{"compound": "monoclinic K₂LaAcO₄", "space_group": "P2/m, no. 10", "method": "r2SCAN shifted to the HSE06 gap", "n(589 nm, E ⊥ ab)": 1.80, "index of refraction for b-polarized light (589 nm)": 1.89, "refractive index n_a at 589 nm": 1.89}